Task: estimate the DFT (r2SCAN) result for GeB (space group Iba2) (on the lattice of GeC).
Answer: N(E) within ~0.2 eV of E<sub>F</sub> 0.280 states/eV per atom

Q: What does DFT (PBEsol) give for lead(IV) oxide (PbO<sub>2</sub>) (space group I4<sub>1</sub>/amd)?
A: The N(E) within ~0.2 eV of E<sub>F</sub> is 0.536 states/eV per atom, the G<sub>Hill</sub> is 24.44 GPa, the E<sub>Hill</sub> is 68.06 GPa, the C<sub>11</sub> is 181.0 GPa, the C<sub>12</sub> is 48.38 GPa and the C<sub>13</sub> is 90.15 GPa.

Q: What does DFT (r2SCAN) give for TiNiCuAl (space group F-43m) (at 12 GPa)?
A: The N(E) within ~0.2 eV of E<sub>F</sub> is 0.449 states/eV per atom and the ⟨v<sub>F</sub>⟩ is 3.374 10⁵ m/s.

Q: What does PBEsol+SOC give for SrCa2LaNi (space group P4/mmm) (-2.25% biaxial strain in the (100) plane)?
A: The N(E) within ~0.2 eV of E<sub>F</sub> is 0.812 states/eV per atom.